Compound, Space group, System, Theory, Calculated band gap Eg [eV]
titanium hafnium vanadium nitride Ti2HfVN4, R3m, "+3% biaxial strain in the (0001) plane, other dimensions held", PBEsol, 0.00
Y4GeSe3, P2/c, on the lattice of Sc4GeSe3, r²SCAN, 0.00